Calculated properties

We ran RPBE//rev-vdW-DF2 on the reaction Mo(PhEt)2* → Mo(cyclo[C(CHCH3)CHCHCHCHCH])(PhEt)* + H* on Mo(321) precovered with 5.4 CO per nm² (1.67 nm² cell, PhEt: ethylbenzene) (remark: an adsorbate's ring lies on the surface, and has nearly left its metal; the barrier may be too low, as DFT didn't follow the whole path) and found that its energy barrier for the surface reaction from the adsorbed initial state is 1.21 eV.
We ran HSE06 ΔSCF on an O atom (bonded to 2 Si at 1.61 to 1.63 Å with an angle of 152°; 3.2 Å from the defect's centre; 0.4 Å into the amorphous SiO2 from the interface) at a regular Si-Si bond with added H (charge +1; 0.1 Å into the Si from the interface) in a stack of Si(001) with an overlayer of SiO2 (remark: atoms' shifts narrowly missed their lab check; one small model of the interface; the passivant doesn't stay bonded at the defect; the named bond stays whole, and another breaks) and found that its O 1s core-level shift (CLS) referenced to the same atom in the defect-free cell is 0.83 eV.
When the gas-phase protolysis SiH3CH3 + H2 → SiH4 + CH4 is calculated with ωB97X-D3(BJ), the length of the newly formed Si–H bond in the first product is 1.48 Å, the MBO of the newly formed Si–H bond in product 1 is 0.96, the Hirshfeld atomic charge of silicon in product 1 is 0.29 e, the H-C distance (new bond, second product) is 1.10 Å and the MBO of the newly formed H–C bond in product 2 is 1.00.
We ran rev-vdW-DF2 on the reaction SiH3CH3* → SiH2CH3* + H* on Si-terminated Mo3Si(110) precovered with 11.1 C per nm² (1.35 nm² cell) (remark: this method missed its lab check on clean surfaces' barriers; the layer has a lower arrangement that the search missed; the surface itself rearranges; counts from the reactant's rearranged layer; may include a further rebuilding of the surface; any barrier to entering the layer is left out) and found that its apparent activation barrier, referenced to the gas-phase reactant is 0.09 eV.